First-principles data

## adsorbate-free W(100), one impact of a neutral 8 eV He atom, θ = 0° from the surface normal, impact parameters b<sub>1</sub> = 1.86 Å and b<sub>2</sub> = 1.91 Å (both top-layer W), T<sub>slab</sub> = 0 K, depth = 0 at the topmost host atom, negative above
r2SCAN molecular dynamics results
remark: one trajectory, not a mean
slab kinetic energy at 22.8 fs: 0.14 eV
slab kinetic energy at 26.6 fs: 0.30 eV
slab kinetic energy at 41.2 fs: 0.87 eV
slab kinetic energy at 49.7 fs: 0.83 eV
slab kinetic energy at 53.4 fs: 0.74 eV
slab kinetic energy at 60.7 fs: 0.55 eV

## bare Si(100), with buckled dimers (p(2×2)), one impact of a neutral 15 eV Ar atom, incident along the normal, aimed at a point 0.1 Å from the highest Si atom, on a line that passes 0.10 Å from Si at the top and 1.82 Å from Si 1.4 Å below the top, slab at 0 K, depths below the host's highest atom, negative above it
r2SCAN molecular dynamics results
remark: one trajectory, not a mean
slab kinetic energy at 474.9 fs: 3.87 eV
slab kinetic energy at 516.9 fs: 4.29 eV

## bare Pt(111), one impact of a neutral 4 eV Xe atom, incident at 45° from the normal, on a line that passes 1.53 Å from Pt at the top and 1.54 Å from Pt at the top, slab at 0 K, depths below the host's highest atom, negative above it
r2SCAN molecular dynamics results
remark: one trajectory, not a mean
slab kinetic energy at 1.3 fs: 0.00 eV
slab kinetic energy at 27.2 fs: 0.00 eV
slab kinetic energy at 53.7 fs: 0.00 eV
slab kinetic energy at 80.2 fs: 0.00 eV
slab kinetic energy at 107.2 fs: 0.01 eV
slab kinetic energy at 136.3 fs: 0.12 eV

## chlorinated monoclinic HfO2(-111), with 2.3 terminal Cl and 6.9 bridging Cl per nm², one impact of a neutral 25 eV Ar atom, incident along the normal, aimed at a point 0.1 Å from the highest Hf atom, on a line that passes 0.10 Å from Hf at the top and 1.27 Å from O 1.5 Å below the top, slab at 0 K, depths below the host's highest atom, negative above it
r2SCAN molecular dynamics results
remark: one trajectory, not a mean
slab kinetic energy at 1.2 fs: 0.00 eV
slab kinetic energy at 7.1 fs: 0.00 eV
slab kinetic energy at 13 fs: 0.01 eV
slab kinetic energy at 19.1 fs: 0.11 eV
slab kinetic energy at 25.6 fs: 0.90 eV
slab kinetic energy at 35.2 fs: 5.32 eV